Computed values

Task: estimate the DFT (r2SCAN) result for double perovskite La2MgGeO6.
Answer: a-axis lattice thermal conductivity at 300 K (r2SCAN, phonon BTE) 2.82 W/m·K, κL along b at 300 K (r2SCAN, phonon BTE) 2.82 W/m·K, phonon thermal conductivity along the c axis at 300 K from r2SCAN Boltzmann transport calculations 3.90 W/m·K, κ-weighted median phonon MFP (r2SCAN, BTE, 300 K) 8.0 nm, mean κ_lat at 300 K with no phonon–isotope scattering (r2SCAN phonon BTE) 3.21 W/m·K and four-phonon contribution to the total scattering rate of heat-carrying phonons at 300 K (BTE, r2SCAN) 14.8 %

Q: What does DFT (PBEsol) give for TiMo (space group Cmmm)?
A: The bulk modulus B is 190 GPa.

Q: What does DFT (r2SCAN) give for low-temperature La2WO6?
A: The ΔHf is -3.27 eV per atom.
Measurements on La2WO6 (phase not stated) find a formation enthalpy of -2807 kJ/mol.

Q: What does BSE on r2SCAN give for 2H-AgCoO2 (space group P63/mmc)?
A: The linear dichroism at the O 1s absorption edge is 0.765 Mb and the BSE core-exciton binding energy of the first O K-edge peak is -0.1 eV.